Compound & Symmetry & Functional & Result \\
\hline
Sb2(SO4)3 & R-3c, #167 & r²SCAN & quadrupole coupling size (S) 6.58 MHz; highest NQR line (S) 3.50 MHz \\
AmSn(PO4)2 & C2/m, #12 & HSE06 & calculated least direct gap 0.98 eV \\
Pt2CuZn & Cmmm, #65 & r²SCAN & states at Fermi level with spin-orbit coupling 0.37 per eV per atom; cohesive energy with spin-orbit coupling 4.31 eV/atom \\
YAgZn4 & F-43m, #216 & r²SCAN & interband ε2 (0.5 eV) 73; interband ε2 (0.75 eV) 32; interband ε2 (1 eV) 18; interband ε2 (1.25 eV) 29; interband ε2 (1.5 eV) 40; interband ε2 (2 eV) 23 \\